{"formula": "S in place of Al at the coincident-lattice interface between the Al-terminated (001) face of θ-CuAl₂ and the Ta-terminated (0001) face of WC-type TaN", "case": "one solute atom per 1.08 nm², matched at 3:15 surface cells, rotated by 15°, TaN strained by 0.1% and -3.7%", "xc": "DFT-r2SCAN", "remark": "this method missed its lab check; an idealized interface, with no sites tried inside the TaN; the host has moments that may be an artifact; the conductor would break within itself first; the fracture surfaces are metastable", "Rice-Wang strengthening energy per solute atom (positive = strengthening, negative = embrittling), solute remaining on the TaN surface [eV]": -3.44, "change in work of separation per unit area, solute on the TaN fracture surface [J m-2]": -0.51}
{"formula": "Cl at the [1-210](20-21) STGB in hcp Ru (tilt axis [1-210], boundary plane (20-21))", "case": "one solute atom per 0.72 nm²", "xc": "RPBE", "remark": "only its sign in r2SCAN was checked against measurements", "solute-induced change in the work of separation per solute atom in the Rice-Wang model, lowest-energy site on either fracture surface (negative = embrittling) [eV]": -4.88}
{"formula": "Ca segregant at the coincidence interface between Cu(111) and β-Si₃N₄(0001)", "case": "one solute atom per 0.50 nm², matched at 9:1 surface cells, rotated by 0°, Si3N4 strained by -0.3% and -0.3%", "xc": "DFT-PBEsol", "remark": "the same calculation in r2SCAN missed its lab check; an idealized interface, with no sites tried inside the Si3N4; the conductor would break within itself first; the fracture surfaces are metastable", "Rice-Wang change in work of separation per solute atom, solute on the Cu fracture surface (negative if embrittling) [eV]": -1.42}
{"formula": "interstitial C at the coincidence interface of C54 TiSi2(001) with N-terminated TiN(111)", "case": "one solute atom per 1.38 nm², matched at 7:19 surface cells, rotated by 4.2°, TiN strained by -3.1% and -3.6%, with a the shortest axis and c the longest", "xc": "DFT-PBEsol", "remark": "the same calculation in r2SCAN missed its lab check; an idealized interface, with no sites tried inside the TiN; may depend strongly on the coverage; the conductor would break within itself first; the fracture surfaces are metastable", "Rice-Wang strengthening energy per solute atom (positive = strengthening, negative = embrittling), solute remaining on the TiSi₂ surface [eV]": -0.73}
{"formula": "manganese on Ni sites in the NiAl(110) / Ta-terminated WC-type TaN(0001) coincidence interface", "case": "one solute atom per 1.51 nm², matched at 13:20 surface cells, rotated by 16.1°, TaN strained by 1.5% and -0.6%", "xc": "RPBE", "remark": "the same calculation in r2SCAN missed its lab check; an idealized interface, with no sites tried inside the TaN; the conductor would break within itself first", "Rice-Wang strengthening energy per solute atom (positive = strengthening, negative = embrittling), solute remaining on the TaN surface [eV]": 0.57}
{"formula": "Mo at the coincidence interface of Ru(0001) with TiN(001)", "case": "one solute atom per 1.01 nm², matched at 16:11 surface cells, rotated by 4.3°, TiN strained by 3.1% and -0.2%", "xc": "RPBE", "remark": "the same calculation in r2SCAN missed its lab check; an idealized interface, with no sites tried inside the TiN", "Rice-Wang strengthening energy per solute atom (positive = strengthening, negative = embrittling), solute remaining on the TiN surface [eV]": 4.34}
{"formula": "Ni at the Al Σ3 (112)[1-10] symmetric tilt GB (fcc)", "case": "one solute atom per 0.78 nm²", "xc": "DFT-PBEsol", "remark": "only its sign in r2SCAN was checked against measurements; may depend on the cell's size", "change in Griffith work of interfacial separation per solute atom (Rice-Wang, negative if embrittling), solute kept at the site where cleavage finds it [eV]": 1.00}
{"formula": "Au at the bcc Mo Σ19 (116)[1-10] symmetric tilt boundary", "case": "one solute atom per 0.61 nm²", "xc": "DFT-r2SCAN", "remark": "only its sign was checked against measurements", "change in Griffith work of interfacial separation per solute atom (Rice-Wang, negative if embrittling), solute kept at the site where cleavage finds it [eV]": -0.70, "work of separation with solute minus that without, per area (solute not moved to another surface site after cleavage) [J m-2]": -0.18}